GGA-PBEsol predicts that a free-standing 2D crystal of SnPtSe<sub>4</sub> (-2% biaxial strain in its plane) has a calculated smallest direct gap of 1.180 eV.

GGA-PBEsol gives CoZnTe<sub>2</sub> (P-3m1) a calculated band gap of 0.00 eV.

r2SCAN+D4 predicts that MgAg (R-3m) (-4.5% biaxial strain in the (0001) plane) (remark: doubtful) has a mean Fermi velocity of 11.31 10⁵ m/s.

GGA-PBE gives PtNi<sub>5</sub>Al<sub>2</sub> (R-3m) (on the lattice of PtCu5Al2) a mean distance to the nearest neighbour of 2.494 Å and a mean distance from the Ni site to its first shell of neighbours of 2.638 Å.